Simulation summary

formula, space group, theory, polycrystalline shear modulus in the Voigt-Reuss-Hill approximation [GPa], VRH Young's modulus [GPa], C11 [GPa], C12 [GPa], C13 [GPa], C33 [GPa]
MgAu2SnTe4, I-4, SevenNet-l3i5 (machine-learned potential), 10.60, 29.43, 52.09, 38.86, 39.32, 53.54